{"formula": "Al2InB3N6", "sg": "No. 157", "xc": "DFT (PBEsol)", "remark": "doubtful: the cell and its end members may not have kept one structure", "energy of mixing from AlBN2 and InBN2 in the P3m1 structure [meV/atom]": 11.23}